r2SCAN+rVV10 run on MgCd2S3 (Imm2) finished: volumetric mass density = 3.96 g/cm³, E_compound − E_competing phases = 21 meV atom⁻¹, E_coh per atom = 3.35 eV atom⁻¹
Boltzmann equation in the hybrid HSE06 run on OsAl3 (P42/mnm) finished: ratio of coherences' conductivity κC to total lattice thermal conductivity at 300 K (Boltzmann equation, HSE06) = 1.68 %, highest-to-lowest directional ratio of lattice thermal conductivity κl at 300 K obtained by solving the BTE with HSE06 = 1.31, lowest directional lattice thermal conductivity at 300 K from the Boltzmann transport equation with HSE06 = 9.35 W m⁻¹ K⁻¹, mode-averaged phonon linewidth normalized by frequency at 300 K with the HSE06 hybrid functional = 1.1 %, orientation-averaged phonon thermal conductivity at 300 K calculated with the HSE06 hybrid functional = 11.29 W m⁻¹ K⁻¹
r2SCAN run on manganese palladium indium antimonide (Mn2Pd4InSb) (P4/mmm) finished: width of the hyperbolic energy window = 0.00 eV, chroma = 8.5, L* colour parameter = 71, color coordinate a* = 5, CIELAB b* = 7, lowest principal plasma energy = 5.79 eV
r2SCAN+rVV10 run on chalcopyrite AgGaSe2 (I-42d), (110) surface finished: ionization energy = 5.94 eV
r2SCAN with independent particles and r2SCANh's gap, at long wavelengths run on Zn3TeSe2 (Cc), gap: own, wavelength: 589, thickness: 500 finished: independent-particle refractive index in the long-wavelength limit = 2.552, static birefringence Δn (IPA) = 0.003
r2SCAN+rVV10 run on Pt-Au-Sn compound PtAu2Sn4 (R-3m) finished: volumetric mass density = 11.12 g/cm³, E_compound − E_competing phases = 57 meV atom⁻¹, E_coh per atom = 4.16 eV atom⁻¹, DOS at EF = 0.40 per eV per atom
HSE06 run on Cu2ZnIn2Se5 (Cm) finished: E_f = -0.64 eV atom⁻¹
r2SCAN run on lutetium nickel oxide (LuNi2O4) (Fd-3m) finished: reflectivity difference ΔR between polarisations at λ = 633 nm = 0 points, a* − b* = 1.6
r2SCAN+rVV10 run on N2O (230) (Pnma) finished: γ_surf = 0.11 J/m2
Boltzmann equation in r2SCAN run on gallium aluminum oxide (Ga3AlO6) (P-1), temperature: 300, grain: 3 finished: κl,avg (300 K, phonon BTE, r2SCAN) = 15.74 W m⁻¹ K⁻¹, lowest directional κL at 300 K (r2SCAN, phonon BTE) = 13.25 W m⁻¹ K⁻¹, ratio of largest to smallest principal lattice thermal conductivity at 300 K from the phonon Boltzmann equation at the r²SCAN level = 1.32, average relative linewidth ⟨Γ/ω⟩ at 300 K from the r2SCAN phonon Boltzmann equation = 1.10 %, ratio of coherence conductivity κc to total lattice thermal conductivity κL at 300 K (BTE with the r2SCAN functional) = 3.00 %, average lattice thermal conductivity at 300 K for a grain size of 3 nm (BTE, r2SCAN) = 1.91 W m⁻¹ K⁻¹
r2SCAN run on β-AlGaO3 finished: volumetric mass density = 4.80 g/cm³, E_compound − E_competing phases = 26 meV atom⁻¹, E_coh per atom = 5.66 eV atom⁻¹
r2SCAN run on kesterite Cu2ZnGeS4 (I-4) finished: r2SCAN-BTE κl ∥ a at 300 K = 8.29 W m⁻¹ K⁻¹, BTE-calculated b-direction phonon thermal conductivity κph at 300 K in r2SCAN = 8.29 W m⁻¹ K⁻¹, lattice thermal conductivity along the c axis at 300 K (BTE, r2SCAN) = 8.15 W m⁻¹ K⁻¹, phonon mean free path at 50% cumulative lattice thermal conductivity at 300 K (BTE, r2SCAN) = 155.0 nm, direction-averaged phonon thermal conductivity of the isotopically pure crystal at 300 K from the Boltzmann transport equation with r2SCAN = 8.32 W m⁻¹ K⁻¹, 4-phonon to total scattering rate ratio for heat-carrying modes (phonon BTE, r2SCAN, 300 K) = 13.0 %